Simulation summary

## CF on the bare TiN(100) surface, coverage 0.86 per nm², intact
vdW-DF2 results
remark: at best metastable, as a reacted form is lower in r2SCAN+rVV10
closest bonding distance of adsorbate C to surface Ti: 2.24 Å